## CeNi2P2 (I4/mmm)
DFT (r2SCAN) results
N(EF): 0.46 per eV per atom

## Ga4Mg3 (Immm)
DFT (r2SCAN) results
N(EF): 0.33 per eV per atom